Computed values

Compound & Symmetry & System & Functional & Result \\
\hline
monoclinic Zr$_{2}$Ta$_{3}$Ge$_{4}$ & P2$_{1}$/c, monoclinic & neutral vacancy on the tantalum sublattice & r2SCAN & net magnetic moment of the vacancy supercell relative to the pristine supercell 0.00 μB \\
tetragonal Mn$_{5}$In$_{2}$Si(114) slab & I4/mmm, tetragonal & slab: large & r2SCAN & energy of adsorption of N$_{2}$ (r²SCAN meta-GGA) -0.45 eV \\
monoclinic ordered Sr$_{1.5}$Ca$_{0.5}$SiO$_{4}$ & C2/c, monoclinic & - & HSE06 & theoretical direct band gap 6.36 eV \\
triclinic W$_{3}$TeO$_{12}$ & P1, triclinic & - & r²SCAN+rVV10 & average volume per atom 12 Å³ per atom \\